compound, space group, system, theory, remark, result
MoCr3, Cmmm, +3% uniaxial strain along [010], DFT (PBEsol), -, longest Cr bond length in the first coordination shell 3.014 Å; ⟨ε_⊥⟩ -0.863 %
orthorhombic HfZrCrN3, #44, at a pressure of 4 GPa, DFT (PBEsol), doubtful, longest Cr bond length in the first coordination shell 1.764 Å; relative volume change -1.431 %